First-principles data

[r2SCAN] LaPt2SbAs (No. 129): electron occupation of the 5d subshell per lanthanum atom = 2.1, mean energy of the filled lanthanum 5d states measured from the Fermi level = -2.95 eV, electron occupation of the 4f subshell per lanthanum atom = 0.2, mean energy of the filled lanthanum 4f states measured from the Fermi level = -1.98 eV, electron occupation of the 5d subshell per platinum atom = 9.0, mean energy of the filled platinum 5d states measured from the Fermi level = -3.86 eV
[HSE06] Sr4RhTaO8 (Cmmm): calculated VBM–CBM gap = 3.5 eV
[r2SCAN] Ti2BC (No. 63): compression modulus = 226 GPa
[r2SCAN] Ba2PtSn3 (No. 69): ρλ along the worst axis = 76.4 ×10⁻¹⁶ Ω m²
[r2SCAN] Li4RhH5 (No. 139): CIELAB lightness = 58, colour parameter a* = 10, CIE 1976 b* coordinate = 26, chroma (C*ab) = 28
[r2SCAN] Sr12Sn4N3 (P4/mmm): average volume of strontium atoms by Bader partitioning = 22.1 Å³, average volume of tin atoms by Bader partitioning = 61.5 Å³, average volume of nitrogen atoms by Bader partitioning = 21.2 Å³
[r2SCAN] La6Fe2Au (No. 71): average partial charge on lanthanum by Bader partitioning = 0.76 e, average partial charge on iron by Bader partitioning = -1.27 e, average partial charge on gold by Bader partitioning = -2.00 e
[r2SCAN] SrBi2TiO6 (R3): Ti quadrupolar coupling magnitude = 17.7 MHz, highest-frequency Ti NQR line = 3.80 MHz
[r2SCAN] HfV4In (F-43m): average partial charge on hafnium by Bader partitioning = 1.08 e, average partial charge on vanadium by Bader partitioning = -0.13 e, average partial charge on indium by Bader partitioning = -0.57 e
[r2SCAN] HfMoCo4 (No. 216): formation energy from the elements = -0.1 eV atom⁻¹
[r2SCAN] La3Cu2Si4 (No. 12): formation energy from the elements = -0.8 eV atom⁻¹
[r2SCAN] Ag2TeO4 (No. 70): O quadrupolar coupling magnitude = 8.89 MHz, highest-frequency O NQR line = 2.64 MHz
[r2SCAN shifted to the HSE06 gap] CuMg(SeO3)2 (No. 12): threshold energy for direct absorption of 1 per micrometer = 3.84 eV, calculated excess of the optical onset over the energy gap = 0.02 eV, threshold energy for direct absorption of 10 per micrometer = 3.84 eV, optical absorption coefficient for vertical transitions at a wavelength of 589 nm = 0.00 per μm, maximum theoretical PV efficiency for a 0.5-micrometer-thick absorber (direct absorption only) = 0.2 %
[r2SCAN] RaPdO2 (Cmcm): average volume of radium atoms by Bader partitioning = 28.5 Å³, average volume of palladium atoms by Bader partitioning = 18.1 Å³, average volume of oxygen atoms by Bader partitioning = 14.0 Å³
[r2SCAN] La3AuC (C2/m): electron occupation of the 5d subshell per lanthanum atom = 2.1, electron occupation of the 4f subshell per lanthanum atom = 0.2, mean energy of the filled lanthanum 4f states measured from the Fermi level = -1.67 eV, electron occupation of the 5d subshell per gold atom = 9.5, mean energy of the filled gold 5d states measured from the Fermi level = -4.88 eV, electron occupation of the 2p subshell per carbon atom = 3.1
[r2SCAN+rVV10] RbTlRhCl6 (No. 149): electron effective mass = 42.00 mₑ